As2 B2 In1 Sb1 [Imm2, orthorhombic] | DFT (r2SCAN) | formation energy per atom: 0.2 eV per atom